Calculated properties

With PET-OMAD-S (machine-learned potential), we obtain for Nb2TaC3 (P-3m1, No. 164) an incompressibility of 281 GPa.